First-principles data

With r²SCAN+rVV10, we obtain for La2In3Bi3 (space group Pmmm) a ΔEf of -0.64 eV per atom.
Calculations on BiInTe (space group Pnma) with r²SCANh yield a ΔEf of -0.36 eV per atom.
Calculations on Sr₂Ir₃O₈ (space group C2/m) with r2SCAN meta-GGA yield a ΔEf of -1.61 eV per atom.
Calculations on BeCdGe₂P₄ (space group I4̄) with r2SCAN meta-GGA yield a ΔEf of -0.21 eV per atom.
With r²SCAN+rVV10, we obtain for 1T-TiSeS (space group P3m1) a ΔEf of -1.41 eV per atom.
Calculations on Zr2Zn3Ga3 (space group Pmmm) with r2SCAN meta-GGA yield a ΔEf of -0.51 eV per atom.
Calculations on NbPd4Pt4 (space group I4/mmm) with MS2 yield a ΔEf of -0.36 eV per atom.
With r2SCAN meta-GGA, we obtain for PrIn₂Bi (space group P4/mmm) a ΔEf of -0.56 eV per atom.
Calculations on Zr₃NiO (space group Cmcm) with r2SCAN meta-GGA yield a ΔEf of -1.40 eV per atom.
With r²SCAN+rVV10, we obtain for Pb₁₅OsTe₂₄ (space group P1) a ΔEf of -0.26 eV per atom.
With r2SCAN meta-GGA, we obtain for Np2Ir3Ga (space group P63/mmc) a ΔEf of -0.81 eV per atom.
Calculations on Dy₅AsS₅ (space group C2/m) with r2SCAN meta-GGA yield a ΔEf of -2.29 eV per atom.
With r²SCAN+rVV10, we obtain for Sc₂Te (space group C2/m) a ΔEf of -0.86 eV per atom.
Calculations on Sr₃Si₂As₄ (space group C2/c) with r2SCAN meta-GGA yield a ΔEf of -1.00 eV per atom.
Calculations on Ni₂Te₃O₈ (space group C2/c) with r2SCAN meta-GGA yield a ΔEf of -1.13 eV per atom.
With r²SCAN+rVV10, we obtain for Sc₄Sb₃S (space group R3̄m) a ΔEf of -1.34 eV per atom.
Calculations on AgInGeSe₄ (space group I4̄) with HSE06 hybrid DFT yield a ΔEf of -0.46 eV per atom.
Calculations on Ho₄PdGa₁₂ (space group Im3̄m) with r2SCAN meta-GGA yield a ΔEf of -0.65 eV per atom.
Calculations on Nb₄AlSnC₂ (space group P6̄m2) with r2SCAN meta-GGA yield a ΔEf of -0.53 eV per atom.
Calculations on CaCd2Sb2 (space group P-3m1) with r²SCAN+rVV10 yield a ΔEf of -0.58 eV per atom.
Calculations on beta-Ti₃Au with r2SCAN meta-GGA yield a ΔEf of -0.39 eV per atom.
Calculations on CdZn7O8 (space group Cm) with r2SCAN meta-GGA yield a ΔEf of -1.56 eV per atom.
Calculations on Sc₂PtSi (space group P2₁/m) with r2SCAN meta-GGA yield a ΔEf of -1.10 eV per atom.
With r2SCAN meta-GGA, we obtain for Zr10Ga3Bi3 (space group P-62m) a ΔEf of -0.53 eV per atom.
With r2SCAN meta-GGA, we obtain for ZrW2O8 (space group P213) a ΔEf of -2.66 eV per atom.
Calculations on Mg₄Hf₁₂N₁₅F (space group I4/mmm) (without spin polarization) with r2SCAN meta-GGA yield a ΔEf of -1.81 eV per atom.
With r2SCAN meta-GGA, we obtain for BaMg₂O₃ (space group Immm) a ΔEf of -2.85 eV per atom.
With OFR2, we obtain for Ti₄C₃N (space group Pm3̄m) a ΔEf of -1.29 eV per atom.
With HSE06 hybrid DFT, we obtain for Ca3Fe3SbSi2O14 (space group P321) a ΔEf of -2.44 eV per atom.
Calculations on TiRh₅ (space group P4/mmm) with r2SCAN meta-GGA yield a ΔEf of -0.44 eV per atom.
Calculations on pyrite-type CdSe₂ with r²SCAN+rVV10 yield a ΔEf of -0.46 eV per atom.
With HSE06+D3, we obtain for CdGa₂SnP₄ (space group I4̄2m) a ΔEf of -0.29 eV per atom.